Formula  System  Method  Remark  Result
W(110) with a (2×1) overlayer of 0.5 ML O in threefold hollow sites  tricarbonyl(trimethylenemethane)ruthenium adsorbed on a full inhibitor layer of (dimethylamino)trimethylsilane (bound by SiMe3(NMe2) → SiC3H9* + C2H6N*; 1.2 per nm²), 1.70 nm² cell  r2SCAN+rVV10  the inhibitors move aside, over an unknown barrier  shortest adsorbate–surface O–W distance (O of the adsorbate, W of the surface) 2.21 Å; shortest adsorbate–surface C–W distance (C of the adsorbate, W of the surface) 2.07 Å; elevation of the precursor's Ru above the highest non-hydrogen atom of the undisturbed layer -1.0 Å; sum of the Bader net atomic charges over the adsorbed molecule -1.81 e
pristine W-terminated WC(0001) surface  RuO4 adsorbed, 0.88 nm² cell  r2SCAN+rVV10  a bond of the adsorbed molecule is much longer than in the gas; a lower, reacted state exists  shortest adsorbate–surface O–W distance (O of the adsorbate, W of the surface) 2.14 Å; maximum Ru-O bond elongation upon adsorption 23 %; sum of the Bader net atomic charges over the adsorbed molecule -2.69 e
amorphous WO3 with 4.1 × 10¹⁴ OH/cm² (model of W native oxide)  MoO2Cl2 adsorbed on a full inhibitor layer of 3-hexyne (bound by hexyne + H* → C6H11*; 2.7 per nm²), less one molecule per cell,, 1.46 nm² cell  r2SCAN+rVV10  one patch of a glass that a learned potential made  shortest adsorbate–surface O–W distance (O of the adsorbate, W of the surface) 3.22 Å; elevation of the precursor's Mo above the highest non-hydrogen atom of the undisturbed layer -2.2 Å; sum of the Bader net atomic charges over the adsorbed molecule -0.01 e